In-Ga-Zn oxide (amorphous, 5:1:6 metal atomic ratio), O atom (bonded to 2 In and 2 Zn; 3.40 Å from the defect) at an O vacancy (charge +2; the missing O was bonded to 1 In and 3 Zn; nearest metals Zn at 2.2 Å, In at 2.3 Å, Zn at 2.3 Å, Zn at 2.9 Å and Zn at 3.7 Å) | r2SCAN (remark: not checked against measurements; a learned potential made the glass; includes a lasting rearrangement of the glass; without the cell's charged background, about 0.2 eV higher per unit of positive charge; with the core hole its sign may differ) | initial-state O 1s binding energy relative to the average for oxygen in the defect-free film: 0.60 eV | initial-state O 1s core-level binding energy shift relative to the same atom in the defect-free structure: 0.13 eV